SiF₂CH₃ on Ru(0001) / rev-vdW-DF2 / shortest Si–Ru bond length between adsorbate and surface 2.37 Å / adsorbate C–H bond length 1.10 Å / adsorbate C–Si bond length 1.86 Å / adsorbate Si–F bond length 1.67 Å